Computed values

According to r2SCAN with HSE06 band edges, a sulfur-on-arsenic substitution (SAs) in FeAs<sub>4</sub> in C222<sub>1</sub> (Wyck. 8c, x/a = 0.22, y/b = 0.48, z/c = 0.7) has a (0/+) thermodynamic transition level above the valence band edge of 1.40 eV and a (0/+) thermodynamic transition level below the conduction band edge of 0.10 eV. According to r2SCAN+rVV10 with HSE06 band edges, F on O's site in Bi2WO4(TeO3)2 in C2/c (site 8f at 0.22 -0.0 0.45) has a (-/+) thermodynamic transition level above the valence band edge of 2.73 eV and a (-/+) thermodynamic transition level below the conduction band edge of 1.17 eV.